At the r2SCAN+SOC level, Cu-site Ga in lanthanum cuprate (La2CuO4) (space group Cmce) (1 in 4) (remark: doubtful: it includes the strain energy of another functional's geometry) shows a substitution energy of -2.3 eV.

At the optPBE-vdW level, Ag-site Pd in Ti2AgCu3 (space group P3m1) (1 in 9) (remark: doubtful: it includes the strain energy of another functional's geometry) shows a substitution energy of -0.8 eV.

At the HSE06 hybrid DFT level, Na substituting for In in Nb3In (space group Pm-3n) (1 in 8) shows a substitution energy of 3.7 eV.

According to MACE-MPA-0 (machine-learned potential), S-site P in Li6S2Se (space group C2/m) (1 in 8) has a substitution energy of 2.8 eV.

According to PET-OMat-S (machine-learned potential), Ti-site Nb in Ti2VMo2 (space group R-3m) (1 in 14) has a substitution energy of 0.1 eV.

According to DFT (PBEsol), Ti-site W (site 2 of 3) in Ti10Ga6N (space group P-31m) (1 in 20) has a substitution energy of 0.7 eV.

At the MS0 level, Se-site As (site 3 of 4) in Cd2HgSe2Te (space group Cm) (1 in 12) (remark: doubtful: it includes the strain energy of another functional's geometry) shows a substitution energy of 1.6 eV.

According to DFT (PBEsol), Pt substituting for Rh (11-fold site) in ScRh6P4 (space group P-6) (1 in 18) has a substitution energy of 0.6 eV.

According to HSE06 hybrid DFT, Si-site As in barium disilicide (BaSi2) (space group P4332) (1 in 16) (remark: doubtful: it includes the strain energy of another functional's geometry) has a substitution energy of -0.3 eV.

According to SG4, Ag-site Au (8-fold site) in Ag2CuAsO4 (space group P1) (1 in 10) has a substitution energy of 1.0 eV.

According to r2SCAN meta-GGA, Te-site As (next to 4 Cd) in Cd3Hg2Te5 (space group Cm) (1 in 15) has a substitution energy of 1.5 eV.

At the r2SCAN meta-GGA level, W-site Hf in WMn4Ru (space group F-43m) (1 in 4) shows a substitution energy of -0.4 eV.

At the r2SCAN meta-GGA level, N-site C (site 2 of 4) in InGa3Al2N6 (space group Pmm2) (1 in 12) shows a substitution energy of 3.9 eV.

According to r2SCAN+rVV10, Hf-site Sn in cotunnite hafnium oxide (space group Pnma) (1 in 8) (remark: doubtful: it includes the strain energy of another functional's geometry) has a substitution energy of 6.4 eV.

At the r2SCAN meta-GGA level, Zn-site As (site 2 of 3) in zinc silicate-V (space group Imma) (1 in 8) shows a substitution energy of 4.8 eV.

According to r2SCAN meta-GGA, Sn-site Ni in alpha-tin monosulfide (space group Pnma) (1 in 16) has a substitution energy of 1.0 eV.

According to DFT (PBEsol), Sb substituting for Te (site 3 of 4) in Hg2Zn3SeTe4 (space group Cm) (1 in 12) has a substitution energy of 1.2 eV.

At the PET-OMat-S (machine-learned potential) level, Au substituting for Pt (4-fold site) in Sr2RuPt3Ge4 (space group P-4m2) (1 in 9) shows a substitution energy of 1.1 eV.

According to r2SCAN meta-GGA, Ge-site Ga in Ru4GeSi3 (space group P4/mmm) (1 in 4) (remark: doubtful) has a substitution energy of -0.6 eV.

According to r2SCAN meta-GGA, B-site N in AlB2-type titanium diboride (space group P6/mmm) (1 in 16) has a substitution energy of 3.1 eV.

According to MS1, In substituting for Sb in PdPt2Sb2 (space group R-3m) (1 in 14) (remark: doubtful: it includes the strain energy of another functional's geometry) has a substitution energy of 0.5 eV.

According to SevenNet-l3i5 (machine-learned potential), Mo-site Cr in molybdenum diphosphide (MoP2) (space group Cmc21) (1 in 12) has a substitution energy of 0.8 eV.

According to r2SCAN meta-GGA, Sb-site Ge in LaAgSb (space group P63/mmc) (1 in 12) (remark: doubtful) has a substitution energy of 0.9 eV.

At the r2SCAN meta-GGA level, Cu-site Li in YCuOSe (space group P4/nmm) (1 in 8) shows a substitution energy of -1.9 eV.

According to r2SCAN meta-GGA, Na-site Li in NaO4I (space group C2/c) (1 in 4) has a substitution energy of 0.3 eV.

According to r2SCAN meta-GGA, S-site P (site 3 of 6) in Bi3InS6 (space group Cm) (1 in 18) (remark: doubtful: it includes the strain energy of another functional's geometry) has a substitution energy of 2.0 eV.

At the DFT (PBEsol) level, In-site Mg (site 2 of 2) in In2Ga6AsSb7 (space group P1) (1 in 6) shows a substitution energy of -0.1 eV.

At the HSE06 hybrid DFT level, Pt-site Bi in FeSi-type PtAl (1 in 16) shows a substitution energy of 5.4 eV.

At the PET-OMAD-S (machine-learned potential) level, vanadium-site Ga in D022 vanadium trialuminide (1 in 9) shows a substitution energy of 1.7 eV.

According to r2SCAN meta-GGA, As-site Si (next to 2 As and 8 V) in V5As3 (space group C2/c) (1 in 12) has a substitution energy of -1.1 eV.

According to MS-B86bl, As-site Se (site 1 of 5) in As5Te7I (space group P1) (1 in 10) (remark: doubtful: it includes the strain energy of another functional's geometry) has a substitution energy of 0.7 eV.

At the HSE06+D3(BJ) level, S-site Sb (site 2 of 4) in In3Ga5Se4S4 (space group P1) (1 in 8) (remark: doubtful: it includes the strain energy of another functional's geometry) shows a substitution energy of 2.8 eV.